Computed values

K4TaNb3S12 (No. 160) / AM05 (remark: doubtful: it includes the strain energy of another functional's geometry) / ΔH_mix relative to KNbS3 (R3m) and KTaS3 (R3m) -0.267 meV per atom